platinum monoboride (space group R-3m)
functional: r2SCAN+D4
magnetic moment per atom: 0.0 μB per atom

Nd<sub>2</sub>SnTe (space group I4<sub>1</sub>/amd)
functional: DFT (r2SCAN)
remark: 4f moments left out
magnetic moment per atom: 0.0 μB per atom

FeMo7S16 (space group P-6m2)
functional: vdW-DF3-opt2
remark: the magnetic order is undecided
magnetic moment per atom: 0.1 μB per atom

Sr<sub>3</sub>GaP<sub>3</sub> (space group Cmce)
functional: r2SCAN+rVV10
magnetic moment per atom: 0.0 μB per atom

Ca4Al6O13 (space group I-43m)
functional: HSEsol
magnetic moment per atom: 0.0 μB per atom

Mg3Pd5 (space group Pbam)
functional: DFT (r2SCAN)
magnetic moment per atom: 0.0 μB per atom

CsLa<sub>2</sub>I<sub>7</sub> (space group Cmmm)
functional: r2SCAN+rVV10
magnetic moment per atom: 0.0 μB per atom

Lu<sub>4</sub>HfN<sub>5</sub> (space group I4/mmm)
functional: DFT (r2SCAN)
magnetic moment per atom: 0.0 μB per atom

Na<sub>3</sub>LiHf<sub>2</sub>S<sub>6</sub> (space group C2/m)
functional: hybrid DFT (HSE06)
magnetic moment per atom: 0.0 μB per atom

SrAg2In3 (space group P6/mmm)
functional: DFT (r2SCAN)
magnetic moment per atom: 0.0 μB per atom

MgBe<sub>15</sub>Ge<sub>16</sub>P<sub>32</sub> (space group P-4)
functional: hybrid DFT (HSE06)
magnetic moment per atom: 0.0 μB per atom

polarite (Pd<sub>2</sub>PbBi)
functional: DFT (r2SCAN)
magnetic moment per atom: 0.0 μB per atom

La<sub>4</sub>Ti<sub>3</sub>O<sub>8</sub>S<sub>4</sub> (space group C2)
functional: hybrid DFT (HSE06)
magnetic moment per atom: 0.0 μB per atom

SrCu<sub>2</sub>GeS<sub>4</sub> (space group P3<sub>2</sub>21)
functional: DFT (r2SCAN)
magnetic moment per atom: 0.0 μB per atom

ZrMoN<sub>2</sub> (space group P6<sub>3</sub>/mmc)
functional: DFT (r2SCAN)
magnetic moment per atom: 0.0 μB per atom

ScMoSi (space group P-62m)
functional: DFT (r2SCAN)
remark: the magnetic order is undecided
magnetic moment per atom: 0.2 μB per atom